Computed values

Task: estimate the r²SCAN result for neutral Li at an interstitial site in LaOH (space group #216) (24-atom cell).
Answer: greatest distance moved by any host atom 0.330 Å

Q: What does r²SCAN give for a neutral C interstitial in Hf5Ge3N (space group P63/mcm) (36-atom cell)?
A: The greatest distance moved by any host atom is 0.612 Å.

Q: What does PBEsol give for a neutral Se interstitial in Cr2GaSe4 (space group Fd-3m) (28-atom cell)?
A: The greatest distance moved by any host atom is 1.315 Å.

Q: What does r²SCAN give for a neutral O interstitial in Cu3ZnTe4 (space group P-43m) (32-atom cell)?
A: The greatest distance moved by any host atom is 0.593 Å.

Q: What does PBEsol give for a neutral missing As atom in In3AsSb2 (space group #1) (36-atom cell)?
A: The greatest distance moved by any host atom is 2.441 Å.

Q: What does r²SCAN give for neutral Li at an interstitial site in LuAlO3 (lutetium orthoaluminate) (space group #74) (40-atom cell)?
A: The greatest distance moved by any host atom is 0.446 Å.

Q: What does r²SCAN give for a neutral O interstitial in Ag2HgO4 (space group #88) (28-atom cell)?
A: The greatest distance moved by any host atom is 0.726 Å.

Task: estimate the r²SCAN result for a neutral Ga interstitial in ScRhGaAl4 (space group P4/mmm) (28-atom cell).
Answer: greatest distance moved by any host atom 2.168 Å

Task: estimate the r²SCAN result for a neutral missing Ca atom (site 1 of 2) in Ca8Pt5Au (space group #82) (28-atom cell).
Answer: greatest distance moved by any host atom 1.026 Å

Q: What does PBEsol give for a neutral H interstitial in Ca3Mg7Zn2 (space group C2/m) (36-atom cell)?
A: The greatest distance moved by any host atom is 0.449 Å.

Q: What does r²SCAN give for a neutral H interstitial in TaRuRh2 (space group P4/mmm) (32-atom cell)?
A: The greatest distance moved by any host atom is 0.021 Å.

Q: What does r²SCAN give for a neutral Se interstitial in Y8BiTe4Se3 (space group R-3m) (32-atom cell)?
A: The greatest distance moved by any host atom is 0.705 Å.

Task: estimate the r²SCAN result for neutral B at an interstitial site in PdAu3Cu2In3 (space group #189) (27-atom cell).
Answer: greatest distance moved by any host atom 0.475 Å

Q: What does r²SCAN+rVV10 give for neutral H at an interstitial site in WMo2VSe8 (space group #25) (24-atom cell)?
A: The greatest distance moved by any host atom is 0.043 Å.

Q: What does HSE06 give for a neutral Ge interstitial in ZrGe2Si3N8 (space group #9) (28-atom cell)?
A: The greatest distance moved by any host atom is 0.347 Å.

Q: What does r²SCAN give for neutral B at an interstitial site in TiNbC2 (space group #123) (32-atom cell)?
A: The greatest distance moved by any host atom is 0.281 Å.

Q: What does PBEsol give for a neutral missing La atom (14-fold site) in La3AgN (space group #63) (30-atom cell)?
A: The greatest distance moved by any host atom is 0.406 Å.

Task: estimate the r²SCAN result for a neutral H interstitial in Pd3CuO6 (space group R3) (40-atom cell).
Answer: greatest distance moved by any host atom 0.449 Å

Q: What does r²SCAN give for neutral H at an interstitial site in Fe3Sn7 (space group #229) (40-atom cell)?
A: The greatest distance moved by any host atom is 0.231 Å.

Task: estimate the r²SCAN result for a neutral La interstitial in La8Ir3Te4Se (space group #166) (32-atom cell).
Answer: greatest distance moved by any host atom 0.392 Å

Task: estimate the r²SCAN result for a neutral Ag interstitial in NaAg2SbBr6 (space group #146) (30-atom cell).
Answer: greatest distance moved by any host atom 0.693 Å

Q: What does r²SCAN give for a neutral Mg interstitial in Mg14InSn (space group P4/mmm) (32-atom cell)?
A: The greatest distance moved by any host atom is 1.488 Å.

Task: estimate the r²SCAN result for a neutral B interstitial in CaPtP (space group Pmc21) (24-atom cell).
Answer: greatest distance moved by any host atom 0.389 Å

Q: What does r²SCAN give for a neutral Cd interstitial in Cd2OS (space group #62) (32-atom cell)?
A: The greatest distance moved by any host atom is 2.450 Å.

Task: estimate the r²SCAN result for neutral O at an interstitial site in La6PtSe5 (space group #12) (36-atom cell).
Answer: greatest distance moved by any host atom 0.280 Å

Task: estimate the r²SCAN result for a neutral Sr interstitial in SrPdF6 (space group R-3) (32-atom cell).
Answer: greatest distance moved by any host atom 0.996 Å

Task: estimate the r²SCAN result for neutral Li at an interstitial site in double perovskite Ba2MoNiO6 (40-atom cell) (remark: not the ground state).
Answer: greatest distance moved by any host atom 0.321 Å

Task: estimate the r²SCAN result for a neutral Sb interstitial in La2Pd4BiSb3 (space group #115) (30-atom cell).
Answer: greatest distance moved by any host atom 1.308 Å

Task: estimate the r²SCAN result for neutral O at an interstitial site in MnCu3Te4 (space group #215) (32-atom cell).
Answer: greatest distance moved by any host atom 0.107 Å

Task: estimate the PBEsol result for neutral Li at an interstitial site in RbAgPtF6 (space group #149) (27-atom cell).
Answer: greatest distance moved by any host atom 2.681 Å

Q: What does r²SCAN give for neutral C at an interstitial site in RuCu5 (space group #12) (30-atom cell)?
A: The greatest distance moved by any host atom is 0.167 Å.

Q: What does PBEsol give for neutral S on the Cl site (next to 2 Gd) in Gd2SCl4 (space group #15) (28-atom cell)?
A: The greatest distance moved by any host atom is 0.152 Å.